Within SevenNet-0 (machine-learned potential), trigonal NiCoPd [No. 156] (remark: without LO-TO splitting) is found to have a highest zone-center phonon frequency of 271 cm⁻¹.